Q: What does PET-OMAD-S (machine-learned potential) give for Al₄Ga₃P₃As₄ [R3m]?
A: The E_f is -0.42 eV/atom.

Task: estimate the PET-MAD-S 1.6 (machine-learned potential) result for Al₆PAs₅ [C222].
Answer: lowest zone-centre optic mode frequency (negative when imaginary) 97.06 1/cm, Tr(κL)/3 at 300 K 52.00 W/m·K and mean κ_lat of the monoisotopic crystal at T = 300 K 52.00 W/m·K

Q: What does PBEsol give for the rubidium tantalum fluoride RbTaF₆ [Fm3̄m] (+3% strain applied along the [111] axis) (remark: doubtful: two programs disagree under PBEsol)?
A: The lowest zone-centre optic mode frequency (negative when imaginary) is 19.59 1/cm.

Q: What does r²SCAN+SOC give for the zirconium tantalum titanium silicide ZrTaTi₂Si₄ [Pm]?
A: The E_f is -0.74 eV/atom.

Task: estimate the LC-ωPBE result for the zinc mercury tungsten oxide Zn₃HgW₂O₈ [P1].
Answer: computed Eg (direct) 6.441 eV

Q: What does PBEsol+DMFT give for wolframite WNiO₄ (+0.75% (010) biaxial strain) (remark: not the ground state)?
A: The maximum long-time d-shell magnetic moment in the paramagnetic phase is 1.855 Bohr magnetons and the largest instantaneous d-shell moment m_inst is 1.899 Bohr magnetons.

Q: What does HSEsol give for intermetallic Li₃Ga [Fm3̄m] (-1.2% (110) biaxial strain)?
A: The lowest zone-centre optic mode frequency (negative when imaginary) is 210.9 1/cm.

Q: What does r²SCAN give for awaruite (FeNi₃) (remark: without LO-TO splitting)?
A: The maximum zone-center phonon frequency (no LO-TO splitting) is 292 1/cm.

Task: estimate the HSE06 result for the cesium zinc bismuth arsenide CsZn₄BiAs₂ [P4/mmm] (under an applied pressure of 1 GPa).
Answer: volume 25.1 Å3/atom

Q: What does DD-RSH-CAM give for Sc₂Na₂SeTe₃ [C2] (fixed Na₂Ga₂SeTe₃ cell)?
A: The computed energy band gap is 3.32 eV.

Q: What does r²SCAN give for W10AgAu [C2/m] (on the lattice of Ta10AgAu) (remark: without LO-TO splitting)?
A: The maximum zone-center phonon frequency (no LO-TO splitting) is 175 1/cm.

Task: estimate the HSE06 result for intermetallic BaPtCu [P6̄m2] (fixed BaPtZn cell).
Answer: density of states within about 0.2 eV of the Fermi energy 0.292 states/eV per atom and avg. Fermi velocity vF 8.174 10⁵ m/s